rigid-ion Morse (force field) predicts that GeSiO₄ (F4̄3m, #216) has a volume of 19 Å³/atom.
DFT-r2SCAN gives GaAlNAs (Pmm2, #25) (+0.75% [100] uniaxial strain) a volume of 16 Å³/atom.